With DFT-r2SCAN, we obtain for a dilute Sr dopant in Zr4BN3 [Pm-3m] a solution energy of Sr of 1.74 eV, a dissolution energy of strontium at saturation of 1.74 eV and a lattice volume change per dissolved strontium atom of 9.4 Å^3.